We ran r²SCAN+rVV10 on CsTaBr6 (No. 216) and found that its crystallographic density Dx is 4.45 g/cm3, its signed distance to the hull of all other phases (positive above) is 31 meV/atom and its cohesive energy is 3.59 eV/atom. We ran DFT (r2SCAN) on Sr2GdRuO6 (No. 14) and found that its crystallographic density Dx is 6.30 g/cm3, its signed distance to the hull of all other phases (positive above) is -15 meV/atom and its cohesive energy is 5.78 eV/atom. When CsTcO(OH)F2 (No. 11) is calculated with DFT (r2SCAN), the crystallographic density Dx is 4.45 g/cm3, the signed distance to the hull of all other phases (positive above) is 45 meV/atom and the cohesive energy is 4.45 eV/atom. When LiTlMoO4 (No. 8) is calculated with DFT (r2SCAN), the crystallographic density Dx is 4.92 g/cm3, the signed distance to the hull of all other phases (positive above) is 1 meV/atom and the cohesive energy is 4.95 eV/atom. When Fe3CoAl2 (No. 164) is calculated with DFT (r2SCAN), the crystallographic density Dx is 6.51 g/cm3, the cohesive energy is 4.53 eV/atom and the N(EF) is 0.646 per eV per atom. When wurtzstannite Cu2FeSnS4 is calculated with DFT (r2SCAN), the crystallographic density Dx is 4.51 g/cm3, the signed distance to the hull of all other phases (positive above) is 31 meV/atom and the cohesive energy is 3.91 eV/atom. When Cu2FeSnS4 (stannite, I-42m) is measured, the density is 4.4 g/cm³ (mineral specific gravity). When LaAc2Al3 (No. 194) is calculated with DFT (r2SCAN), the crystallographic density Dx is 6.24 g/cm3, the cohesive energy is 3.93 eV/atom and the N(EF) is 0.904 per eV per atom. We ran DFT-PBE on Cs3LuCl6 (R-3c) and found that its crystallographic density Dx is 3.20 g/cm3, its signed distance to the hull of all other phases (positive above) is -18 meV/atom and its cohesive energy is 3.69 eV/atom.